Calculated properties

Cu monomer on Mo(211) / r²SCAN+rVV10 (remark: this method missed its lab check on metal adatoms; the slab's magnetism may be an artefact) / adsorption energy relative to the free atom (negative = bound) -4.184 eV
a single W adatom on W(110) with Zr in a quarter of its top layer / RPBE (remark: the same calculation in r2SCAN+rVV10 missed its lab check on metal adatoms; the added element's arrangement is assumed) / adsorption energy relative to the free atom (negative = bound) -6.452 eV